{"compound": "CoSi2", "space_group": "#225", "system": "phosphorus interstitial (P_{i}), kick-out configuration with P on the Co site, in equilibrium with 1 bar P2, provided no compound precipitates", "method": "r²SCAN", "remark": "not checked against measurements", "log10 of the phosphorus solubility (atoms per host atom) at 100 °C": -7.7, "log10 of the phosphorus solubility (atoms per host atom) at 400 °C": -6.2, "log10 of the phosphorus solubility (atoms per host atom) at 800 °C": -5.5}
{"compound": "Ni3Al", "space_group": "Pm-3m", "system": "interstitial P, under 1 bar of P2, if no compound forms", "method": "PBEsol on rescaled r2SCAN geometries", "remark": "not checked against measurements; run without spin, though r2SCAN would give the crystal moments; beyond the dilute limit, so only a formal value", "log10 of the phosphorus solubility (atoms per host atom) at 100 °C": 7.6, "log10 of the phosphorus solubility (atoms per host atom) at 400 °C": 1.6, "log10 of the phosphorus solubility (atoms per host atom) at 800 °C": -1.1}
{"compound": "Pt", "space_group": "Fm-3m", "system": "interstitial P, under 1 bar of P2, if no compound forms", "method": "PBEsol on rescaled r2SCAN geometries", "remark": "not checked against measurements; run without spin, though r2SCAN would give the crystal moments", "log10 of the phosphorus solubility (atoms per host atom) at 400 °C": -3.3, "log10 of the phosphorus solubility (atoms per host atom) at 800 °C": -3.9}
{"compound": "Pd", "space_group": "#225", "system": "P trapped at a vacancy, vacancies in thermal equilibrium, PH3 and H2 partial pressures of 1 bar each, neglecting compound formation", "method": "r²SCAN", "remark": "not checked against measurements; run without spin, though r2SCAN would give the crystal moments; beyond the dilute limit, so only a formal value", "log10 of the phosphorus solubility (atoms per host atom) at 100 °C": 16.7, "log10 of the phosphorus solubility (atoms per host atom) at 400 °C": 10.3, "log10 of the phosphorus solubility (atoms per host atom) at 800 °C": 7.5}